Simulation summary

Task: estimate the r²SCAN result for La2AlSi3 [Imm2].
Answer: plasma frequency 3.89 eV, root-mean-square Fermi velocity 6.36 ×10⁵ m/s, interconnect figure of merit ρλ 21.6 ×10⁻¹⁶ Ω m², minimum plasma frequency 3.39 eV, maximum Drude plasma frequency 4.62 eV and ρλ along the most favorable axis 16.0 ×10⁻¹⁶ Ω m²

Task: estimate the r²SCAN result for monoclinic Rb2NaAl2(PO4)3 [P21/c].
Answer: me* along b 0.49 m_0, electron effective mass along a direction 13° from [100] 0.51 m_0 and effective electron mass at 13° to the ab-plane normal 0.54 m_0